Computed values

formula  case  theory  remark  C_Q(¹⁷O) [MHz]
a-InGaZnO4 (low density, 4.75 g/cc)  O atom (bonded to 2 Ga and 1 Zn; 3.65 Å from the defect) at an O vacancy holding two H (charge +2; as one H on metal and a hydroxyl; the missing O was bonded to 1 Ga and 2 Zn; nearest metals Ga at 1.8 Å, Zn at 2.5 Å, Zn at 2.8 Å, In at 3.1 Å and Ga at 3.7 Å)  LAK on r2SCAN geometries  such values missed their lab check; a learned potential made the glass  4.93